Calculated properties

Crystal  System  Method  Remark  Site spin magnetisation (Voronoi-cell integration) [electrons]
monoclinic hafnia  scandium–lutetium complex (Sc_Hf–Lu_Hf), charge -1, spin 1/2, about C1 symmetry, nucleus: Lu with 7 O at 2.14 to 2.33 Å, part of the defect, 2.24 Å from the atom with the most spin  DD-PBE0 on HSE06 geometries  this charge is never the stable one  -0.001